adsorbate cyclo[C(CH2CH3)CH2CH2CH2CH] on a NiSi(111) slab with Ni and Si both in the terminating layer by r2SCAN+rVV10//rev-vdW-DF2 (remark: the same calculation in rev-vdW-DF2 missed its lab check) => adsorption energy, with more negative values meaning stronger binding -1.84 eV, formation energy relative to CH4(g) and H2(g) 4.81 eV
FNO adsorbed on the α-cristobalite SiO2 (101) surface (4.9 single silanols nm⁻²), intact molecule, surface coverage 0.61 nm^-2 by rev-vdW-DF2//r2SCAN+rVV10 (remark: the same calculation in r2SCAN+rVV10 missed its lab check) => Ead (negative values indicate attraction to the surface) -0.46 eV
NiCp(NO) adsorbed on Ni(111) by optB88-vdW//rev-vdW-DF2 (remark: the same calculation in rev-vdW-DF2 missed its lab check) => adsorption energy, with more negative values meaning stronger binding -2.23 eV, formation energy E_f with respect to solid nickel and gaseous CH4, NH3, H2O and H2 6.89 eV
cyclo[C(CH2CH3)(SiI3)CHCHCHCH]* on Ni-terminated δ-Ni2Si(100) (b < a < c setting) by optB88-vdW//rev-vdW-DF2 (remark: the same calculation in rev-vdW-DF2 missed its lab check) => adsorption energy, with more negative values meaning stronger binding -2.05 eV, formation energy (gas-phase reference states: CH4, SiH4, HI, H2) 2.85 eV
SiH(NMe2)3 adsorbed on fluorinated monoclinic HfO2(001), with 7.6 bridging F per nm², intact molecule, surface coverage 0.95 nm^-2 by ωB97M-V//r2SCAN+rVV10 (remark: not checked against measurements; partly dissociated, with a bond stretched by over 18%; one of several forms of this termination; the surface is metastable, as it has a lower form) => Ead (negative values indicate attraction to the surface) -1.98 eV
(2,4-dimethylpentadienyl)(ethylcyclopentadienyl)ruthenium adsorbed on hydroxylated α-Al2O3(0001), with 15.3 bridging OH per nm², intact molecule, surface coverage 0.73 nm^-2 by ωB97M-V//r2SCAN+rVV10 (remark: not checked against measurements) => Ead (negative values indicate attraction to the surface) -1.14 eV
HI on Cl-precovered Ru(0001) (7.9 Cl/nm²), 1.02 nm² surface supercell by optB88-vdW//rev-vdW-DF2 (remark: the same calculation in rev-vdW-DF2 missed its lab check on clean surfaces; an adsorbed state may be short-lived) => adsorption energy, with more negative values meaning stronger binding -0.25 eV
MoO2Cl2 on OH-terminated hexagonal La2O3(0001) with 10.0 OH per square nanometre, intact molecule, surface coverage 0.83 nm^-2 by HSE06-D3//r2SCAN+rVV10 (remark: not checked against measurements; partly dissociated, with a bond stretched by over 18%; one of several forms of this termination; the surface is metastable, as it has a lower form; a bond of the surface opens) => Ead (negative values indicate attraction to the surface) -3.30 eV
CO on O-precovered Rh(211) (15.0 O/nm²), 1.07 nm² surface supercell by RPBE//rev-vdW-DF2 (remark: the same calculation in rev-vdW-DF2 missed its lab check on clean surfaces; an adsorbed state may be short-lived; the search may have missed a lower arrangement of the layer) => adsorption energy, with more negative values meaning stronger binding -0.43 eV, adsorption energy difference from the bare surface (positive if weaker) 1.32 eV
Ru(EtCp)2 adsorbed on Co(0001), with a full layer of H in fcc hollows, intact molecule, surface coverage 1.19 nm^-2 by rev-vdW-DF2 (remark: not checked against measurements; a dense layer's value rather than a lone molecule's) => Ead (negative values indicate attraction to the surface) -0.89 eV
HBr adsorbed on Si-terminated ZrSi2(021) (axes c < a < b) by optB88-vdW//rev-vdW-DF2 (remark: the same calculation in rev-vdW-DF2 missed its lab check; some starts fell apart, so it may be short-lived) => adsorption energy, with more negative values meaning stronger binding -0.35 eV
MeSH adsorbed on bare Si(100), with buckled dimers (p(2×2)), coverage 0.85 per nm², intact by rev-vdW-DF2//r2SCAN+rVV10 (remark: the same calculation in r2SCAN+rVV10 missed its lab check; at best metastable, as a reacted form is lower in r2SCAN+rVV10) => Ead (negative values indicate attraction to the surface) -1.21 eV
H2O adsorbed on hydroxylated monoclinic ZrO2(-111), with 2.3 terminal OH, 2.3 bridging OH and 2.3 H2O per nm², intact molecule, surface coverage 0.75 nm^-2 by rev-vdW-DF2//r2SCAN+rVV10 (remark: not checked against measurements) => Ead (negative values indicate attraction to the surface) -0.91 eV
Co(CO)4 adsorbed on the mixed cobalt/silicon-terminated (100) face of CoSi already carrying 20.5 cobalt adatoms per square nanometer, 1.17 nm² surface supercell by r2SCAN+rVV10//rev-vdW-DF2 (remark: the same calculation in rev-vdW-DF2 missed its lab check on clean surfaces; the energy of spin polarization is rev-vdW-DF2's; an adsorbed state may be short-lived; it may split as it lands; the slab's lower magnetic state isn't used) => adsorption energy, with more negative values meaning stronger binding -5.40 eV
H2 on O-precovered Ir(111) (9.7 O/nm²), 1.03 nm² surface supercell by optB88-vdW//rev-vdW-DF2 (remark: the same calculation in rev-vdW-DF2 missed its lab check on clean surfaces; the search may have missed a lower arrangement of the layer) => adsorption energy, with more negative values meaning stronger binding -0.10 eV, adsorption energy difference from the bare surface (positive if weaker) -0.04 eV
adsorbed N2H4 on Hf/N-terminated HfN(100) by optB88-vdW//rev-vdW-DF2 (remark: the same calculation in rev-vdW-DF2 missed its lab check; the program warned about an electronic state) => adsorption energy, with more negative values meaning stronger binding -1.50 eV, formation energy relative to NH3(g) and H2(g) 0.38 eV